First-principles data

Within r2SCAN+rVV10, (2,4-dimethylpentadienyl)(ethylcyclopentadienyl)ruthenium adsorbed on a full inhibitor layer of butylphosphonic acid (bound by BuPO3H2 → PC4H10O3* + ½ H2; 5.7 per nm²), less one molecule per cell, on bare Ru(0001) (1.57 nm² cell) (remark: the reference layer relaxed to a lower form) is found to have a shortest distance from the molecule's C to an inhibitor's H of 2.69 Å, a z-position of the precursor Ru relative to the top heavy atom of the undisturbed layer of 2.1 Å and a net Bader charge on the adsorbed molecule of 0.01 e.
(1-ethyl-1,4-cyclohexadiene)(ethylbenzene)ruthenium adsorbed on a full inhibitor layer of butylphosphonic acid (bound by BuPO3H2 + OH* → PC4H10O3* + H2O; 0.7 per nm²) on methylated amorphous SiO2 (a model of SiOCH), with 2.8 Si-CH3 and 1.4 OH per nm² (1.45 nm² cell) was studied in r2SCAN+rVV10 (remark: one patch of a glass that a learned potential made; the slab may have a lower form), where its shortest distance from the molecule's C to an inhibitor's H equals 2.48 Å, its z-position of the precursor Ru relative to the top heavy atom of the undisturbed layer equals 1.8 Å and its net Bader charge on the adsorbed molecule equals 0.02 e.